DFT results

In2TeSe (R-3m, No. 166) | r2SCAN meta-GGA | calculated band gap: 0.00 eV